Simulation summary

Calculations on Ca₂Au₂In intermetallic [P4/mbm] with r²SCAN yield an ε2 at 0.5 eV excluding the intraband (Drude) term of 73, an ε2 at 0.75 eV excluding the intraband (Drude) term of 32, an ε2 at 1 eV excluding the intraband (Drude) term of 24, an ε2 at 1.25 eV excluding the intraband (Drude) term of 19, an ε2 at 1.5 eV excluding the intraband (Drude) term of 13 and an ε2 at 2 eV excluding the intraband (Drude) term of 13.

Calculations on Na₄Bi₃VSe₈ (sodium bismuth vanadium selenide) [R3̄m] with r2SCAN+rVV10 yield a modulus of the V atomic spin moment with SO coupling of 1.95 μB and a total spin moment (SOC included) of 1.99 μB per formula unit.

Calculations on Sr₂Pt₂Ga₃Sn intermetallic [Cm] with r²SCAN yield a D(EF) with spin-orbit interaction of 0.41 per eV per atom.

With r²SCAN, we obtain for ScIr₄Zn₈ intermetallic [I4/mmm] an Ir–Zn nearest-neighbor distance of 2.54 Å and a Sc–Zn nearest-neighbor distance of 2.76 Å.